Simulation summary

We ran r²SCAN on IrCoZn2 (No. 123) and found that its cell volume per atom is 13.0 A^3/atom.
We ran r²SCAN on CuAl2O4 (Fd-3m) and found that its D(E) averaged from about 0.4 eV below to about 0.4 eV above EF is 0.424 states/eV per atom, its spin polarization near the Fermi level is -96.63 % and its largest atomic spin magnetic moment is 0.666 μB.
We ran r²SCAN on Cr4RhPt (No. 216) and found that its cell volume per atom is 12.3 A^3/atom.
We ran r²SCAN on Ag3BrI2 (No. 44) and found that its polycrystalline shear wave velocity is 0.878 km/s and its Debye temperature derived from elastic moduli is 92.00 K.
We ran HSE06 on Pb2Zr3O8 (No. 12) (constrained to the Ca2Zr3O8 lattice) and found that its computed band-gap energy is 4.06 eV.
We ran AM05 on Ag2CrSe2F (No. 59) (ferromagnetically ordered) and found that its D(E) averaged from about 0.4 eV below to about 0.4 eV above EF is 0.198 states/eV per atom, its spin polarization near the Fermi level is 79.79 % and its largest atomic spin magnetic moment is 3.082 μB.
When C14H8Se2 (P21/c) (on the lattice of C14H8S2) is calculated with r2SCAN+D3(BJ), the B0 is 18 GPa.
We ran AM05 on LaMnIn5 (P4/mmm) and found that its D(E) averaged from about 0.2 eV below to about 0.2 eV above EF is 0.639 states/eV per atom, its spin polarization near the Fermi level is -30.15 % and its largest atomic spin magnetic moment is 2.926 μB.
We ran PBEsol on NaBaCdSb (No. 129) and found that its lowest zone-center optical phonon frequency (negative if imaginary) is 24.10 cm^-1.
We ran PBEsol on Pd6CoAl2 (No. 69) (remark: not the ground state) and found that its cell volume per atom is 13.9 A^3/atom.
When MgPb3Se2Te2 (No. 160) (biaxial ε∥ = -1%, (10-10) plane) is calculated with AK13, the computed band-gap energy is 1.40 eV.
We ran TASK on CoPtBr6 (No. 12) (ferromagnetically ordered) and found that its largest atomic spin magnetic moment is 2.632 μB.
When Ag2NiSn (P3m1) is calculated with LAK (remark: doubtful: it includes the strain energy of another functional's geometry), the heat of formation is 0.30 eV atom⁻¹.
We ran r²SCAN on Mn7Cr (No. 139) (remark: doubtful) and found that its cell volume per atom is 12.9 A^3/atom.
When ZrRu8 (No. 139) is calculated with PET-OMat-S (machine-learned potential), the cell volume per atom is 14.7 A^3/atom.
We ran HSE06 on wurtzite ZnTe (biaxial ε∥ = +1.5%, (11-20) plane) and found that its strain perpendicular to the (11-20) plane is -1.003 %.